Formula	Symmetry	System	Method	Remark	Specific surface energy [J/m²]
(010) LaO4Sr surface	Cm	4.1 Å thick layer	HSE	doubtful: it includes the strain energy of another functional's geometry	0.69
(10-10) PoY surface	Fm-3m	6.3 Å thick layer	PET-MAD-S 1.6 (machine-learned potential)	-	0.65
CaAlAsO	P63mc	(11-20) surface, 3.9 Å film	GGA-PBEsol	-	0.78
(010) AlInN3Sc surface	C2/c	9.3 Å thick layer	LDA	doubtful: it includes the strain energy of another functional's geometry	2.43
(010) C6Nb2Ta3V surface	C2/m	4.7 Å thick layer	PET-OMat-S (machine-learned potential)	-	3.00
(110) NW surface	Pm-3m	3.9 Å thick layer	r2SCAN+SOC	-	3.88
(110) Pt8Ru surface	I4/mmm	17.6 Å thick layer	GGA-PBEsol	-	2.13
La6Co2Pd	P-31m	(11-20) surface, 10.4 Å film	HSE12s	doubtful: it includes the strain energy of another functional's geometry	0.79
(100) PbS2Sn surface	Pmmn	8.2 Å thick layer	r²SCAN	doubtful: it includes the strain energy of another functional's geometry	0.12
(110) NbSnTiV surface	F-43m	4.5 Å thick layer	GGA-PBEsol	-	1.83
(110) La2O7Ti2 surface	C2/m	17.3 Å thick layer	GGA-PBEsol	-	0.80
(10-10) LaNi2ScSn2 surface	P-3m1	11.5 Å thick layer	HSE	doubtful: it includes the strain energy of another functional's geometry	1.65